At the hybrid DFT (HSE06) level, a Zr_Sr center (site 1 of 2) in Sr2CuGa (#160) (1 of 14 replaced) shows a substitution energy of 1.15 eV.

At the DFT (PBEsol) level, Sr4In2Au6SnGe7 (I-42m) shows a density of states within about 0.4 eV of the Fermi level of 0.291 states/eV per atom and an energy of mixing from Sr2InAu3Sn4 and Sr2InAu3Ge4 in the P-4m2 structure of 1.235 meV/atom.

According to AM05, a neutral C vacancy (site 2 of 3) in SiC (Imm2) (30-atom cell) has a density of states within about 0.4 eV of the Fermi level of 0.139 states/eV per atom.

At the hybrid DFT (HSE06) level, HfTi5N6 (#123) shows a density of states within about 0.4 eV of the Fermi level of 0.326 states/eV per atom.